Calculated properties

formula, space group, method, remark, mean distance from the Mn site to its first shell of neighbours [Å]
H8Mn3P2O12, P21/c, HSE06, not the ground state, 2.192
Fe3Mn3Pt2Ni2, Pm, PBEsol, -, 2.616